Calculated properties

Q: What does HSE06 at r²SCAN's lattice give for H at an interstitial site in rutile (O2Ti) (charge +1, Cs symmetry) (remark: the perfect host has unstable modes in r2SCAN)?
A: The d(H–O) at the defect is 0.973 Å and the H...O separation between the hydrogen of the defect and the closest acceptor it points towards is 2.111 Å.

Q: What does HSE06 at r²SCAN's lattice give for substitutional C on the Si site next to H at an interstitial site in alpha-quartz O2Si (P3221, #154) (charge +1, C1 symmetry)?
A: The d(H–O) at the defect is 0.965 Å, the H...O separation between the hydrogen of the defect and the closest acceptor it points towards is 2.188 Å and the ⟨d(C–O)⟩ over 3 O neighbors of the defect C is 1.274 Å.

Task: estimate the PBEsol at r²SCAN's lattice result for H at an interstitial site in o-HfO2 (Pca21, #29) (charge +1, C1 symmetry).
Answer: d(H–O) at the defect 0.992 Å and H...O separation between the hydrogen of the defect and the closest acceptor it points towards 1.918 Å

Task: estimate the RPBE at r²SCAN's lattice result for substitutional Na on the Zn site next to H at an interstitial site in B4 OZn (charge 0, Cs symmetry).
Answer: d(H–O) at the defect 0.979 Å and H...O separation between the hydrogen of the defect and the closest acceptor it points towards 2.144 Å